Calculated properties

Ga3AlN3P (space group Pm), Zn substituting for Ga (site 1 of 3), 1 in 12
functional: LDA
remark: doubtful
total spin moment ms of the cell: 0.074 Bohr magnetons
highest spin magnetic moment among all atomic sites: 0.008 Bohr magnetons

Cs2KIrF6 (space group Fm-3m, cubic), Pb_{Ir} center, 1 in 4
functional: r2SCAN
total spin moment ms of the cell: 1 Bohr magnetons
highest spin magnetic moment among all atomic sites: 0.328 Bohr magnetons